Calculated properties

* monoclinic Sc<sub>2</sub>InN<sub>3</sub> (No. 12), biaxial ε<sub>∥</sub> = -0.8%, (001) plane: DFT (LDA) volume 11 Å³/atom
* monoclinic PdPtSi<sub>2</sub> (No. 11): PET-OMat-S (machine-learned potential) shear modulus (Hill average) 64.58 GPa, Young's modulus (Hill average) 170.4 GPa
* rhombohedral Ge<sub>2</sub>As<sub>2</sub>STe<sub>4</sub> (No. 160): rev-vdW-DF2 energy of formation -0.1 eV/atom
* Nb2Mo2SSe7 (P3m1), +0.5% biaxial strain in the (0001) plane: GFN1-xTB (tight binding) density of states within about 0.4 eV of the Fermi level 0.517 states/eV per atom, energy relative to the unstrained cell 0.443 meV/atom, mean in-plane stress, positive in tension 0.666 GPa
* hexagonal Ag<sub>9</sub>InSn<sub>2</sub> (No. 187), biaxial ε<sub>∥</sub> = +2.4%, (11-20) plane: DFT-PBE volume 20 Å³/atom
* cubic NaMgNdHg (No. 216), uniaxially strained by +2% along [001]: DFT-PBEsol (remark: not the ground state) net moment 1.0 μB/atom
* CsTl2FeF6 (Fm-3m): PBE+U net moment 0.5 μB/atom
* rhombohedral CdMnSeTe (No. 160), spin-paired calculation: DFT-PBE energy relative to the ferromagnetic start 1908 meV per Mn atom